DFT results

r²SCAN predicts that N on O's site next to interstitial Li in monoclinic HfO2 in P21/c (charge 0, on the O site with 4 Hf at 2.14 to 2.25 Å, atom: N with 1 Li at 2.09 Å, 4 Hf at 2.14 to 2.22 Å and 3 O at 2.61 to 2.68 Å, part of the defect) has a ground-state Bader charge of N of -1.75 e.

HSE predicts that a Pd interstitial in wurtzite ZnO (in the energetically most favorable arrangement on its migration route) (remark: a rival form or path lies close; not checked against measurements) has a relaxation volume of the defect with charge 0 of 19.2 Å³.